First-principles data

r2SCAN run on AuNiY2 (Amm2, orthorhombic) finished: average volume per atom = 22 A^3/atom
r2SCAN+U run on Cr4O12Rb3 (R3, rhombohedral) finished: calculated bandgap = 2.5 eV
r2SCAN run on NiO6Sr2Te (Fm-3m, cubic) finished: formation enthalpy = -2.1 eV/atom
r2SCAN run on Re3BC (P63mc) finished: average volume per atom = 11 A^3/atom
r2SCAN+rVV10 run on In2O7SrTa2 (C2/m, monoclinic) finished: formation enthalpy = -2.7 eV/atom
DD-r2SCANH with spin-orbit coupling run on AsCl6Rb (R-3m, rhombohedral) finished: DD-r2SCANH minimum direct gap minus fundamental gap = 0.00 eV
r2SCAN+U run on Co3F12Mn (P-1, triclinic) finished: spin polarisation of the current along its most favourable direction = 0.0 %, largest altermagnetic band splitting = 0.00 eV, average altermagnetic (AM) splitting of opposite-spin bands = 0.000 eV
r2SCAN run on N3ScW (Pnma, orthorhombic) finished: average volume per atom = 11 A^3/atom
PBEsol run on Na4S11Zr5 (P2/m, monoclinic) finished: average volume per atom = 22 A^3/atom
HSE06 run on As2Na2OTi2 (I4/mmm, tetragonal) finished: calculated Eg (direct) = 0.62 eV
r2SCAN run on Fe2MgO4 (R-3m, rhombohedral) finished: calculated Eg (direct) = 0.74 eV
vdW-DF-cx run on Ca2N2Pa (P-3m1, trigonal) finished: magnetic moment = 0.0 Bohr magnetons per atom
r2SCAN+U run on F5LuMo (P4/m, tetragonal) finished: largest local moment = 2.15 Bohr magnetons, magnetization = 0.00 T, energy advantage of parallel spin alignment over the best alternative arrangement = -40 meV per magnetic atom
r2SCAN+rVV10 run on Bi7F11O5 (C2, monoclinic) finished: modulus of elasticity in shear = 33 GPa, Young's modulus of elasticity = 85 GPa
optB86b-vdW run on AgSeTl (Pnma, orthorhombic) finished: density = 8.92 g/cm³, energy above the lowest-energy combination of other phases = -15 meV atom⁻¹ [experimental value: density = 8.93 g/cm³ (TiNiSi type, X-ray diffraction)]
r2SCANh run on K2MgH4 (I4/mmm) finished: calculated Eg (direct) = 5.00 eV, density = 1.63 g/cm³, energy above the lowest-energy combination of other phases = -6 meV atom⁻¹